Calculated properties

hydroxylated α-cristobalite SiO2(101) (single silanols, 4.9 OH/nm²), reaction O-InMe2* + MeNH2 → O-InMe(NHMe)* + CH4 (co-reactant's ligand exchange; following O-H* + InMe3 → O-InMe2* + CH4; the grafted In is bonded to one O and one OH of the surface), in-plane supercell area of 1.63 nm² by HSE06-D3(BJ)//r2SCAN+rVV10 with a ωB97M-V cluster correction (remark: r2SCAN+rVV10 missed its lab check on barriers) -> intrinsic activation energy (adsorbed state to transition state) 1.34 eV, transition-state energy relative to the separated reactants 0.30 eV